Computed values

CdIn2S4 (space group Fd-3m), (310) surface by DFT-r2SCAN -> surface energy σ 0.54 J m-2
Rb2Sb4S7(10-2) slab (space group P2_1/c) by DFT-r2SCAN -> surface energy σ 0.14 J m-2